{"formula": "Al5CuPtAg", "sg": "P4mm", "case": "+1.5% strain applied along the [001] axis", "xc": "HSE12", "electronic density of states near the Fermi level (within about 0.2 eV) [states/eV per atom]": 0.239}
{"formula": "Cs2Ag2ZrSe4", "sg": "C222", "case": "C222 order with 50% unlike pairs", "xc": "DFT-PBEsol", "energy measured from that of the C222 ordering with an unlike-pair fraction of 100% [meV atom⁻¹]": 46.68}
{"formula": "CsHgN3O6", "sg": "R3", "case": "-1.5% biaxial strain in the (0001) plane", "xc": "rSCAN", "calculated smallest direct gap [eV]": 2.387}
{"formula": "CaZnPH", "sg": "P63mc", "xc": "MACE-MPA-0 (machine-learned potential)", "lowest optical phonon frequency at Γ (imaginary shown as negative) [cm^-1]": 89.81}